First-principles data

crystal	case	theory	interatomic distance r(In-As) for the bond to the departing group [Å]
intermediate for In-As bond breaking in wet etching of InAs by aqueous OH⁻ (cluster model In(OH)2(H2O)-AsH2)	no further explicit waters, etchant at 1 mol/L, hydrolysis; at this point: with the bond broken and no new group other than water on the metal	B3LYP-D4/C-PCM	4.291